DFT results

Within HSE06 hybrid DFT, Zn2SSe (P3m1) is found to have a computed minimum direct band gap of 2.542 eV.